DFT results

formula & space group & case & method & remark & result \\
\hline
m-HfO$_2$ & - & Ba$_{\mathrm{Hf}}$, M$_{tot}$ = 1 μ_B at q = -1, M$_{tot}$ = 0 μ_B at q = -2 & HISS & one charge is never the lowest (negative U); the host also self-traps holes; such values missed their lab check & emission bandwidth at 0 K for hole capture by a center of charge -2 0.46 eV \\
beta-Si$_3$N$_4$ & P6$_3$/m & Sb$_{\mathrm{N}}$, 3-coordinate N site, mean N–Si bond length 1.74 Å, spin-only moments 1 μB (charge -1) and 0 μB (charge -2), charge -2 in a higher-lying local minimum & HSE06 hybrid DFT & it has rearranged away from the named sites; one charge is never the lowest (negative U); such values missed their lab check & emission bandwidth at 0 K for hole capture by a center of charge -2 0.76 eV \\
corundum (Al$_2$O$_3$) & - & Fe$_{\mathrm{Al}}$, spin magnetic moments of 2 and 3 μB in charge states +1 and 0, respectively, metastable in charge state 0 & r2SCAN meta-GGA & a lower electronic state was found; such values missed their lab check & emission linewidth at 0 K for electron capture by the +1 charge state 0.77 eV \\
4H-SiC & - & Tc$_{\mathrm{Si}}$, at the h site of Si, total magnetic moment 1 μ_B for q = 0 and 0 μ_B for q = -1 & HSE06 hybrid DFT & such values missed their lab check & emission linewidth at 0 K for electron capture by the 0 charge state 0.32 eV; emission bandwidth at 0 K for hole capture by a center of charge -1 0.33 eV \\